* Sr6Bi2AsN (P21/c): r2SCAN shifted to the HSE06 gap + SOC b-axis refractive index at 589 nm 3.65, principal refractive index at 589 nm (53° from a) 3.67, refractive index n for 589 nm light polarised at 18° to the c axis 3.75
* Mg5TiAu6 (Immm): DFT (r2SCAN) plasma energy ħω_p 4.84 eV, RMS Fermi velocity 6.16 ×10⁵ m/s, λ × ρ0 14.1 ×10⁻¹⁶ Ω m², minimum plasma energy ħω_p 3.84 eV, maximum Drude plasma frequency 5.74 eV, resistivity scaling figure of merit ρλ for the best axis 10.2 ×10⁻¹⁶ Ω m²
* cubic SrIrF6 (Fm-3m), 193Ir Mössbauer spectrum: DFT (r2SCAN) Ir Mössbauer shift δ (w.r.t. Ir metal) -1.76 mm/s
* tetragonal FeCoAl2 (P4/mmm): DFT (r2SCAN) reflectance at 450 nm 42 %, reflectance at 550 nm 45 %, reflectance at 633 nm 52 %, reflectance at 650 nm 52 %
* rhombohedral KTl2VCl6 (R-3): r2SCAN+U+rVV10 minimum V–Cl interatomic distance 2.39 angstrom, minimum K–Cl interatomic distance 3.01 angstrom, minimum Tl–Cl interatomic distance 3.21 angstrom
* ScMnPd2 (Fm-3m): DFT (r2SCAN) unscreened Drude plasma energy 6.68 eV, lowest plasmon frequency 9.60 eV, −ε′/ε″ (633 nm) 0.23, αs (opaque sample) 36 %, visible light transmission (VLT) through a 10 nm film 52 %, absorptive part ε2 of the interband dielectric function averaged from 800 to 2500 nm 8.4
* tetragonal Mg5Pd2AuIn2 (P4/mbm): DFT (r2SCAN) unscreened Drude plasma energy 6.04 eV, minimum Drude plasma frequency over polarization directions 5.96 eV, lowest plasmon frequency 9.73 eV, −ε′/ε″ (633 nm) 1.9, αs (opaque sample) 16 %, visible light transmission (VLT) through a 10 nm film 28 %
* tetragonal Tl3Cr2Cl7 (I4/mmm): r2SCAN+U+rVV10 charge-current spin polarization Pj 100 %
* SnOF2 (P21): hybrid DFT (HSE06) computed direct gap Eg^dir 3.24 eV, computed band gap with SOC 3.15 eV, computed lowest direct energy gap with spin–orbit effects 3.24 eV
* MnZrF6 (R-3): r2SCAN+U TN 2.1 K, mean-field transition temperature TMF 2.7 K, paramagnetic Curie temperature θp -4.2 K, magnon bandwidth W 0.36 meV, speed of the fastest magnons 0.26 km s⁻¹, slowest spin-wave velocity vsw 0.20 km s⁻¹
* orthorhombic CuMnSn2Se5 (Cmc21): DFT (r2SCAN) ρλ along the worst axis 69.5 ×10⁻¹⁶ Ω m², charge-current spin polarization Pj 39 %
* triclinic Li6Pu2O7 (P-1): r2SCAN+U ⟨q_Bader⟩(Li) 0.89 e, ⟨q_Bader⟩(Pu) 2.36 e, ⟨q_Bader⟩(O) -1.44 e